Calculated properties

Crystal  Symmetry  Case  Method  Valence band maximum below the vacuum level [eV]
LuSc5Te10Tl2  C2/m  (100) slab  DFT-r2SCAN  4.99
Ag2BaGeS4  I-42m  (001) slab  DFT-r2SCAN  5.27
chalcopyrite GeN2Zn  -  (110) slab  r2SCAN+rVV10  6.06
RbAgCdTe2  Pnma  (001) surface  r2SCAN+rVV10  3.74
GaO4Sb  P-42_1m  (110) slab  r2SCAN+rVV10  8.06
InPSi8  R3m  (11-20) slab  DFT-r2SCAN  5.19
AsCoTe  P2_13  (100) slab, no spin  DFT-r2SCAN  4.90
AlS3Y  Pnma  (121) slab  DFT-r2SCAN  6.21
γ-FeHO2  Cmc2_1  (010) slab  r2SCAN+rVV10  5.21
AlAs4CdGaSi  P-42_1m  (102) slab  DFT-r2SCAN  5.40
F3N  P6_3  (10-10) slab  r2SCAN+rVV10  9.01
AsI2SbZn4  I-42m  (001) slab  r2SCAN+rVV10  5.35
BaO6TiW  Pmc2_1  (010) slab  r2SCAN+rVV10  6.07
AlInP2  I-42d  (110) slab  r2SCAN+rVV10  5.76
BF7S  Pnma  (101) slab  DFT-r2SCAN  8.94
SnSrTe2  C2/m  (31-1) slab  DFT-r2SCAN  4.38
NaInSb4  F222  (010) surface  r2SCAN+rVV10  3.57
Tl2SnTeS2  Cmcm  (010) surface  r2SCAN+rVV10  5.43
Be2C2Si  P-4m2  (100) slab  DFT-r2SCAN  3.96
BaNiO3  R-3m  (10-11) slab, no spin  DFT-r2SCAN  4.12
Zn3Be2S5  P21  (10-1) surface  DFT-r2SCAN  6.65
SrTe2Tl2  P-3m1  (0001) slab  r2SCAN+rVV10  4.04
beta-Ga2Se3  -  (010) slab  DFT-r2SCAN  5.67
BeMgO2  I-42d  (110) slab  r2SCAN+rVV10  6.06